DFT results

HSE gives rhombohedral BaBi2Al2O7 (R32, rhombohedral) (remark: without LO-TO splitting) a highest optical phonon frequency at Γ of 937 cm⁻¹.
GGA-PBEsol predicts that tetragonal Ag5Cu (P4/mmm, tetragonal) has an incompressibility of 125 GPa.
PET-OMAD-S (machine-learned potential) gives Ca4PBiBr2 (P2/m) a polycrystalline shear modulus in the Voigt-Reuss-Hill approximation of 16.70 GPa, a modulus of elasticity (Hill average) of 42.31 GPa, a Poisson's ratio (Hill) of 0.267, a longitudinal wave velocity of the polycrystalline aggregate of 3.614 km/s, an isotropic aggregate V_S of 2.039 km/s and a Debye temperature derived from elastic moduli of 219.9 K.
GGA-PBEsol gives monoclinic MgCu2SnTe3Se (Cm, monoclinic) (remark: without LO-TO splitting) a highest optical phonon frequency at Γ of 277 cm⁻¹.